Calculated properties

With DFT-PBE, we obtain for InGaAlN$_3$ in P3m1 (+1.5% biaxial strain in (11-20), no Poisson relaxation) (remark: without LO-TO splitting) a highest Γ-point phonon frequency of 598 cm^-1.